First-principles data

crystal	case	functional	remark	result
slab model of the monoclinic ZrO<sub>2</sub> (-111) surface (P21/c, free-standing, 5 cation layers)	NH<sub>3</sub> adsorbed on both faces, 1 per 44 Å² on each	r2SCAN+rVV10	not checked against measurements	change from the bulk in the spacing between cation layers 1 and 2 (counted from the surface, mean of both faces) 0.2 %; change from the bulk in the spacing between cation layers 2 and 3 (counted from the surface, mean of both faces) -0.1 %
slab model of the orthorhombic Pca21 HfO<sub>2</sub> (101) surface (free-standing, 8 cation layers)	polar along c, each face carrying 3 HF per 36 Å² surface cell	r2SCAN+rVV10	not checked against measurements; it may have no barrier to the lower form; only metastable	change from the bulk in the spacing between cation layers 1 and 2 (counted from the polarization's positive face) -7.1 %; change from the bulk in the spacing between cation layers 2 and 3 (counted from the polarization's positive face) 1.0 %; change from the bulk in the spacing between cation layers 3 and 4 (counted from the polarization's positive face) 0.6 %; change from the bulk in the spacing between cation layers 4 and 5 (counted from the polarization's positive face) 2.4 %; change from the bulk in the spacing between cation layers 5 and 6 (counted from the polarization's positive face) 2.2 %; change from the bulk in the spacing between cation layers 6 and 7 (counted from the polarization's positive face) 4.2 %
slab model of the monoclinic Hf<sub>0.5</sub>Zr<sub>0.5</sub>O<sub>2</sub> (010) surface (P21/c, free-standing, 6 cation layers)	alternating Hf and Zr planes, 2 HF adsorbed per 27 Å² cell on each surface	r2SCAN+rVV10	not checked against measurements	change from the bulk in the spacing between cation layers 1 and 2 (counted from the surface, mean of both faces) 0.1 %; change from the bulk in the spacing between cation layers 2 and 3 (counted from the surface, mean of both faces) 0.2 %; change from the bulk in the spacing between cation layers 3 and 4 (counted from the surface, mean of both faces) 0.0 %